DFT results

Within DFT-PBE, a (100) slab of LiBeAs (ca. 9 Å thick, in the ordered crystal's own setting, outermost Li sites occupied by Zn) is found to have a work function Φ of 4.3 eV.

Within DFT-PBEsol, the point defect Co<sub>Al</sub> (q = 0) (14-fold site) in Ru<sub>2</sub>CoNiAl<sub>4</sub> (space group R-3m, No. 166) (32-atom supercell) is found to have an average nearest-neighbor outward relaxation at the defect site of -0.014 angstrom and a largest host-atom relaxation distance of 0.029 angstrom.

The point defect O<sub>i</sub> (q = 0) in BST50 (BaSrTi<sub>2</sub>O<sub>6</sub>) (space group Pm, No. 6) (30-atom supercell, referenced to the pure elements) was studied in revPBE (remark: doubtful: it includes the strain energy of another functional's geometry), where its formation enthalpy equals 2.5 eV.

Within DFT-PBEsol, a (111)-oriented surface of fcc palladium (thickness t = 8.9 Å) is found to have a nearest-neighbor distance averaged over all atoms of 2.734 angstrom, a vertical distance between the film's topmost and bottommost nuclei of 6.698 angstrom and a shortest interatomic distance of 2.728 angstrom.